First-principles data

compound & space group & case & functional & remark & result \\
\hline
Ru2TaWO8 & #44 & (0 1 0) face & DFT-r2SCAN & - & surface energy 1.0 J/m2 \\
Sr23O22(O2)2 & #123 & - & DFT-r2SCAN & - & shear modulus G 51 GPa; modulus of elasticity 128 GPa \\
Hg2Al2S5 & #5 & - & DFT-r2SCAN & - & calculated band gap 2.1 eV \\
Rh2SbTe & P-6m2 & (11-20) surface & r2SCAN+rVV10 & - & surface energy 1.0 J/m2 \\
FeCo2Ni2Zn & #123 & - & DFT-r2SCAN & - & shear modulus G 87 GPa; modulus of elasticity 225 GPa \\
BiScO3 & #15 & - & an optimally tuned hybrid (PBE-based) & - & optimally tuned α_SR 20.9 %; quadratic spread of the Wannier function used to tune the functional 1.50 Å² \\
Hf2Pt2SnGe & #115 & (2 0 1) face & r2SCAN+rVV10 & may be polar & surface energy 2.2 J/m2 \\
NaNi34Zn23GaGe5 & Cmmm & (001) surface & RPBE & - & ΔE_O (RPBE) 0.38 eV; ΔE_CO* (RPBE) -1.32 eV; relative adsorption energy E_ad(O) − E_ad(CO) at the RPBE level 1.70 eV \\
RbHf4B2BiSe2 & P63/mmc & - & r2SCAN+rVV10 & - & net magnetic moment μ 0.0 μ_B/atom \\
NiIn4 & #64 & (0 0 1) face, no spin & r2SCAN+rVV10 & - & electron work function 4.0 eV \\
Na2SiH6 & P42/mnm & - & DFT-HSE06 & - & calculated smallest direct band-gap energy E_g,dir 2.92 eV \\
Cu7Ge & #225 & - & DFT-r2SCAN & - & crystal density 9.07 g/cm3; energy above the convex hull of competing phases 7 meV atom⁻¹; E_coh 3.88 eV/atom; density of states at the Fermi level 0.23 per eV per atom \\
MgSc4N3F & #156 & - & DFT-r2SCAN & - & ΔE_f -2.0 eV/atom \\
ZnSe & #143 & - & r2SCAN+rVV10 & - & net magnetic moment μ 0.0 μ_B/atom \\
Sb2SiSe4 & P42/m & - & DFT-HSE06 & - & calculated smallest direct band-gap energy E_g,dir 2.47 eV; bandgap calculated with spin–orbit coupling (SOC) 2.30 eV \\
Zn8P2SeS3Br2 & #81 & - & DFT-HSE06 & - & bandgap calculated with spin–orbit coupling (SOC) 2.68 eV; energy above the convex hull of competing phases 16 meV atom⁻¹ \\